The B recoil in BN (boron nitride) (hexagonal BN structure, atom with 3 N neighbours, 192 atoms at 0 K, lattice from r2SCAN+rVV10, recoil direction [0.82 0.18 -1 0.92] (69° from a bond), passing 0.7 Å from the B atom 4.3 Å along the path, one run with a 35.7 eV recoil) was studied in r2SCAN molecular dynamics, where its potential energy increase ΔU with respect to the ideal lattice after 2.23 fs equals 2.90 eV, its potential energy increase ΔU with respect to the ideal lattice after 3.13 fs equals 4.78 eV, its potential energy increase ΔU with respect to the ideal lattice after 4.53 fs equals 7.78 eV, its potential energy increase ΔU with respect to the ideal lattice after 7.01 fs equals 12.42 eV, its potential energy increase ΔU with respect to the ideal lattice after 10.33 fs equals 16.34 eV and its potential energy increase ΔU with respect to the ideal lattice after 15.37 fs equals 21.34 eV.
Within r2SCAN molecular dynamics, the F recoil in AlF3 (aluminium fluoride) (α-AlF3, CN = 2 (Al), 176 atoms, 0 K, knock-on ~3° off an anti-bond direction (away from the bonded neighbour), 29° from the closest bond, θc = 57°, miss distance 0.8 Å to the F atom 5.0 Å in front, one MD run with 39.1 eV PKA energy) is found to have a potential energy increase ΔU with respect to the ideal lattice after 2.82 fs of 4.61 eV, a potential energy increase ΔU with respect to the ideal lattice after 3.97 fs of 10.01 eV, a potential energy increase ΔU with respect to the ideal lattice after 6.44 fs of 14.69 eV, a potential energy increase ΔU with respect to the ideal lattice after 9.54 fs of 12.66 eV, a potential energy increase ΔU with respect to the ideal lattice after 14.05 fs of 14.14 eV and a potential energy increase ΔU with respect to the ideal lattice after 20.32 fs of 18.53 eV.
Within r²SCAN, a recoiling Se atom in WSe2 (2H polytype, bonded to 3 W, 150-atom cell at 0 K, at r2SCAN+rVV10's lattice, kicked along [-1 0.04 0.96 0.42], 4° from pointing at a bonded neighbour, on a line that passes 0.2 Å from the W atom 2.5 Å ahead, one trajectory after a recoil of 35.7 eV) (remark: not checked against measurements) is found to have a trajectory's peak potential energy above that of the defect-free crystal of 27.10 eV.
The P recoil in cubic GaP (gallium phosphide) in #216 (single 17.2 eV recoil along [0.17 -1 0.01] in a 144-atom cell at 0 K, 4-fold Ga coordination, launched 48° from the vector to a bonded neighbour, initial line of flight passing 1.6 Å from the Ga atom 4.2 Å ahead) was studied in r2SCAN molecular dynamics, where its potential energy increase ΔU with respect to the ideal lattice after 4.38 fs equals 1.27 eV, its potential energy increase ΔU with respect to the ideal lattice after 5.51 fs equals 1.93 eV, its potential energy increase ΔU with respect to the ideal lattice after 7.85 fs equals 3.50 eV, its potential energy increase ΔU with respect to the ideal lattice after 11.63 fs equals 5.70 eV, its potential energy increase ΔU with respect to the ideal lattice after 17.23 fs equals 6.84 eV and its potential energy increase ΔU with respect to the ideal lattice after 26.35 fs equals 7.55 eV.
The O recoil in Si2N2O (disilicon dinitride oxide) (single 15.7 eV recoil event, 200-atom sinoite supercell with a > b > c at 0 K, struck atom 2-fold coordinated by Si, momentum along [-0.15 1 0.99], at 64° to the direction of a bonded atom, initial line of flight passing 0.7 Å from the O atom 3.3 Å ahead) was studied in r2SCAN molecular dynamics, where its potential energy increase ΔU with respect to the ideal lattice after 2.45 fs equals 0.51 eV, its potential energy increase ΔU with respect to the ideal lattice after 4.09 fs equals 1.21 eV, its potential energy increase ΔU with respect to the ideal lattice after 5.74 fs equals 1.95 eV, its potential energy increase ΔU with respect to the ideal lattice after 8.3 fs equals 3.41 eV, its potential energy increase ΔU with respect to the ideal lattice after 12.88 fs equals 7.33 eV and its potential energy increase ΔU with respect to the ideal lattice after 18.48 fs equals 10.39 eV.